According to HSE06 hybrid DFT, a nearest-neighbor Sr_Hf–Ta_Hf pair in ZrHfO4 [Pc, monoclinic] (polar orthorhombic phase, Hf and Zr in alternate (001) planes, charge 0, spin 1/2, about C1 symmetry, nucleus: Sr with 8 O at 2.32 to 3.05 Å, part of the defect, 2.33 Å from the atom with the most spin) (remark: this charge is never the stable one; the sign means little, as η is near 1) has a ⁸⁷Sr quadrupole coupling e²Qq/h of -40.6 MHz and an EFG asymmetry parameter η of 0.92.
At the DD-PBE0 on HSE06 geometries level, Ir on Ti's site in tetragonal SrTiO3 [I4/mcm] (charge +2, spin 3/2, about C1 symmetry, nucleus: Sr with 12 O at 2.66 to 2.83 Å, 3.37 Å from the atom with the most spin) (remark: some of the distortion may be the host's own) shows a ⁸⁷Sr quadrupole coupling e²Qq/h of 13.7 MHz and a net spin within the atom's Voronoi cell of 0.003 electrons.
At the HSE06 hybrid DFT level, a nearest-neighbor Sr_Zr–Ta_Zr pair in monoclinic ZrO2 [P21/c, monoclinic] (charge -2, spin 1/2, about C1 symmetry, nucleus: Sr with 7 O at 2.29 to 2.48 Å, part of the defect, 3.36 Å from the atom with the most spin) shows a ⁸⁷Sr quadrupole coupling e²Qq/h of 41.3 MHz, an EFG asymmetry parameter η of 0.61 and a net spin within the atom's Voronoi cell of 0.000 electrons.